compound; space group; case; method; result
orthorhombic ScCu; Cmcm, No. 63; -; DFT (r2SCAN); "interband ε2 (3 eV) 9.4; interband ε2 (5 eV) 5.8"
tetragonal Ca2RhIr3Si4; P-4m2, No. 115; -; DFT (r2SCAN); bulk modulus 160 GPa
CsPaTe2; R-3m; -; r²SCAN+rVV10; formation energy -1.16 eV per atom
rhombohedral MgIr3(SO4)6; R3, No. 146; -; DFT (r2SCAN); volume 12.6 Å³ per atom
monoclinic NaAg2CeCl8; P2/m, No. 10; -; r²SCAN+rVV10; "mean Bader charge (Na) 0.88 e; mean Bader charge (Ag) 0.78 e; mean Bader charge (Ce) 2.20 e; mean Bader charge (Cl) -0.58 e"
trigonal Li6HfZr2N6; P-31m, No. 162; -; DFT (r2SCAN); mean electron effective mass 0.81 electron masses
hexagonal Ba5Zn5In; P-6m2, No. 187; -; DFT (r2SCAN); "reflectance (450 nm) 41 %; reflectance (550 nm) 50 %; reflectance (633 nm) 57 %; reflectance (650 nm) 59 %"
NiAlIO6; P42nm; -; DFT (r2SCAN); distance to the next valence band of its spin 0.00 eV
monoclinic Rb3LaBi2S6; C2/m, No. 12; -; r²SCAN+rVV10 shifted to the HSE06 gap; "onset of direct absorption at 1 per μm 3.33 eV; calculated onset above band gap 0.40 eV; onset of direct absorption at 10 per μm 3.40 eV; direct absorption at 589 nm 0.00 per μm; efficiency of an ideal solar cell 0.5 μm thick by direct absorption 2.1 %"
V6IrGe; Pm-3; -; DFT (r2SCAN); calculated band gap with spin-orbit coupling 0.00 eV
hexagonal Sc2CrFe3; P63/mmc, No. 194; -; DFT (r2SCAN); "interband ε2 (0.5 eV) 52; interband ε2 (0.75 eV) 47; interband ε2 (1 eV) 46; interband ε2 (1.25 eV) 32; interband ε2 (1.5 eV) 25; interband ε2 (2 eV) 22"
orthorhombic PbInI2Cl; Cmcm, No. 63; -; r²SCAN+rVV10; "energy above hull 35 meV/atom; cohesive energy 2.83 eV/atom; density 5.52 g/cm³; formation energy with spin-orbit coupling -0.777 eV/atom"
Y8Si3AsTe3; R-3m; -; r²SCAN+rVV10; "permittivity at 633 nm (ε1) 5.6; permittivity at 633 nm (ε2) 12"
monoclinic Ag2CuP4O12; C2/c, No. 15; -; DFT (r2SCAN); "energy above hull 0.0 meV/atom; cohesive energy 4.85 eV/atom; density 4.06 g/cm³"
Ra2CmF8; C2/m; -; r²SCAN shifted to the HSE06 gap; "refractive index at 589 nm (along b) 1.76; refractive index at 589 nm (at 3° from c) 1.77; refractive index at 589 nm (nearly perpendicular to the bc plane) 1.85"
trigonal Ti8Ga2C3N3; P-3m1, No. 164; -; DFT (r2SCAN); bulk modulus 200 GPa
tetragonal Fe5Ni4; I4/mmm, No. 139; -; DFT (r2SCAN); "magnetisation 1.95 T; spin polarisation at Fermi level -32 %"
tetragonal SrCo2Sb2; I4/mmm, No. 139; -; DFT (r2SCAN); "resistivity times mean free path along worst axis 19.2 ×10⁻¹⁶ Ω m²; spin polarisation of current 53 %"
hexagonal Np2Br3Cl3; P-6, No. 174; -; r²SCAN+rVV10 shifted to the HSE06 gap; "refractive index at 589 nm (across c) 2.01; refractive index at 589 nm (along c) 2.06"
Y3Ni6Ge2; Im-3m; -; DFT (r2SCAN); "interband ε2 (3 eV) 11; interband ε2 (5 eV) 6.5"
Cm2GeBr2; P-3m1; -; r²SCAN+rVV10; formation energy -1.51 eV per atom
Y2Ni4Al5; Fmmm; -; DFT (r2SCAN); "reflectance (450 nm) 48 %; reflectance (550 nm) 48 %; reflectance (633 nm) 51 %; reflectance (650 nm) 51 %"
tetragonal USnTe; P4/nmm, No. 129; 119Sn nuclear gamma resonance (NGR) spectrum; r²SCAN+rVV10; "isomer shift against CaSnO3 or SnO2 (Sn) 2.04 mm/s; quadrupole splitting (Sn) 2.52 mm/s; field gradient Vzz (Sn) -30.4 ×10²¹ V/m²; field gradient's asymmetry (Sn) 0.00"
rhombohedral Co3TeO8; R-3m, No. 166; -; r²SCAN+U+rVV10; "mean Bader basin volume (Co) 7.2 Å³; mean Bader basin volume (Te) 8.8 Å³; mean Bader basin volume (O) 12.0 Å³"